Simulation summary

With r2SCAN meta-GGA, we obtain for the Ba-Ta pair (Ba_Hf–Ta_Hf) in monoclinic HfO2 in P2_1/c (net spin 1 μB at charge 0 and 0 μB at charge -1, in a metastable form at charge -1) (remark: one charge is never the lowest (negative U); the host also self-traps holes; such energies were too low in their lab check) a vertical absorption energy for exciting a valence band electron to the defect at charge 0 of 2.19 eV.
With HSE06 hybrid DFT, we obtain for a Si substitutional on Hf (Si_Hf) in ordered Hf0.5Zr0.5O2 in Pc (net spin 1 μB at charge -1 and 0 μB at charge -2) (remark: such energies were too low in their lab check) a vertical defect-to-conduction-band transition energy, initial charge -2 of 1.99 eV.